Simulation summary

Task: estimate the rev-vdW-DF2//r2SCAN+rVV10 result for (cyclopentadienyl)tris(dimethylamido)hafnium adsorbed on a full inhibitor layer of 1,2,4-triazole (bound by triazole + OH* → C2H2N3* + H2O; 4.2 per nm²) on amorphous HfO2 surface bearing 6.7 OH groups per nm² (lateral cell area: 1.19 nm²) (remark: not checked against measurements; one patch of a glass that a learned potential made).
Answer: adsorption energy of the intact molecule, negative when bound -0.80 eV

Task: estimate the rev-vdW-DF2//r2SCAN+rVV10 result for H2 adsorbed on a full inhibitor layer of hexafluoroacetylacetone (enol) (bound by Hhfac → C5HO2F6* + ½ H2; 2.8 per nm²) on clean TiN(100) (lateral cell area: 1.78 nm²) (remark: r2SCAN+rVV10 missed its lab check on layers' densities and losses).
Answer: adsorption energy of the intact molecule, negative when bound -0.17 eV